formula  space group  functional  result
C15H17BrO3S  P-1  r2SCAN+rVV10  energy above hull 179 meV/atom; cohesive energy 4.75 eV/atom; density 1.70 g/cm³
Ta$_3$Ru  #63  r2SCAN  interband ε2 (0.5 eV) 75; interband ε2 (0.75 eV) 58; interband ε2 (1 eV) 52; interband ε2 (1.25 eV) 49; interband ε2 (1.5 eV) 44; interband ε2 (2 eV) 33
Sr2Zn(BO3)2  C2/m  r2SCAN shifted to the HSE06 gap  onset of direct absorption at 1 per μm 6.66 eV; calculated onset above band gap 0.82 eV; onset of direct absorption at 10 per μm 7.60 eV; direct absorption at 589 nm 0.00 per μm; efficiency of an ideal solar cell 0.5 μm thick by direct absorption 0.0 %
Na$_3$YNp$_2$Se$_6$  #12  r2SCAN+rVV10  site moments (Np) 3.73 μB